Within DFT-r2SCAN, tetragonal CaCuF<sub>4</sub> (I4/mcm) (bands: r2scan) is found to have a bandwidth of the frontier d states of 0.39 eV, a t<sub>max</sub> (frontier d bands) of 0.037 eV, a dimensionality of the strong-hopping network of 2 and a spread of the on-site energies of the frontier d orbitals of 0.00 eV.